DFT results

We ran transition-state theory on PBEsol with r²SCAN+rVV10's prefactor on a single Cu adatom at an A step (with a square microfacet) of Cu(111) (remark: the same calculation in r2SCAN+rVV10 missed its lab check on barriers; the prefactor is assumed, and may be tenfold off) and found that its push-out rate per path for descending the step at 25 °C is 78000 s⁻¹, its push-out rate per path for descending the step at 100 °C is 2.4e+06 s⁻¹, its push-out rate per path for descending the step at 250 °C is 1.2e+08 s⁻¹ and its push-out rate per path for descending the step at 400 °C is 1e+09 s⁻¹.